DFT results

Calculations on Y₂Sc₂InN₅ [No. 71] with r2SCAN yield a conduction-band effective mass of 0.35 m₀.

Calculations on ordered Cd₀.₆Zn₀.₄S₀.₈Te₀.₂ [No. 44] with PBEsol yield a conduction-band effective mass of 0.10 m₀.